Simulation summary

Task: estimate the GW (G0W0 from r2SCAN) result for rhombohedral ScZn3InO6 (space group R3m, #160) (at 2 GPa).
Answer: calculated band gap 3.12 eV

Task: estimate the DFT-HSE06 result for tetragonal RuPtAl2 (space group P4/mmm, #123).
Answer: calculated band gap 0.00 eV

Task: estimate the DFT-HSE06 result for tetragonal BeCu2SiTe4 (space group I-42m, #121).
Answer: calculated band gap 0.87 eV

Q: What does WC give for hexagonal BaCuGa (space group P-6m2, #187) (on the lattice of BaPdGa)?
A: The calculated band gap is 0.00 eV.